1. Zr2NiAu3 (space group P4mm): MACE-MPA-0 (machine-learned potential) (remark: without LO-TO splitting) highest phonon wavenumber at q = 0 (without LO–TO splitting) 201 1/cm
2. Ni5CuSb2 (space group R-3m): PET-OMat-S (machine-learned potential) (remark: without LO-TO splitting) highest phonon wavenumber at q = 0 (without LO–TO splitting) 218 1/cm
3. RbCuSi2 (space group P42/mmc): AM05 (remark: without LO-TO splitting) highest phonon wavenumber at q = 0 (without LO–TO splitting) 711 1/cm
4. TiW4 (space group I4/m): PET-OMat-S (machine-learned potential) (remark: without LO-TO splitting) highest phonon wavenumber at q = 0 (without LO–TO splitting) 278 1/cm
5. FeAu7 (space group Fm-3m): MACE-MPA-0 (machine-learned potential) (remark: without LO-TO splitting) highest phonon wavenumber at q = 0 (without LO–TO splitting) 140 1/cm
6. La4In5Te13 (space group Pbam): PBEsol (remark: without LO-TO splitting) highest phonon wavenumber at q = 0 (without LO–TO splitting) 182 1/cm
7. NbCo4Al (space group F-43m): PBEsol (remark: without LO-TO splitting) highest phonon wavenumber at q = 0 (without LO–TO splitting) 408 1/cm
8. K2SrSb2O7 (space group I4/mmm): MACE-MPA-0 (machine-learned potential) (remark: without LO-TO splitting) highest phonon wavenumber at q = 0 (without LO–TO splitting) 694 1/cm
9. Cu6S5Se (space group R3m): PET-OMAD-S (machine-learned potential) (remark: without LO-TO splitting) highest phonon wavenumber at q = 0 (without LO–TO splitting) 325 1/cm
10. HfSn2TiS8 (space group C2/m): PET-OMAD-S (machine-learned potential) (remark: without LO-TO splitting) highest phonon wavenumber at q = 0 (without LO–TO splitting) 331 1/cm
11. In8P3Sb5 (space group C222): SevenNet-l3i5 (machine-learned potential) (remark: without LO-TO splitting) highest phonon wavenumber at q = 0 (without LO–TO splitting) 183 1/cm
12. TlMgSbBr6 (space group P312): PBEsol (remark: without LO-TO splitting) highest phonon wavenumber at q = 0 (without LO–TO splitting) 241 1/cm